formula & case & theory & remark & equilibrium defect charge at E$_{F}$ − E$_{V}$ = 0, referenced to the 4H-SiC valence band [e] & stable charge q for a Fermi energy at the 4H-SiC conduction-band edge [e] \\
\hline
Si vacancy with 3 N in place of 3 C beside it near the interface of nitrided SiO2 on the polar faces of 4H-SiC & 4H-SiC (0001) Si-face/SiO$_{2}$ after nitridation, interface 1, 3.2 Å into the 4H-SiC & r²SCAN & one site in one model; shallow levels aren't counted & 1 & -1 \\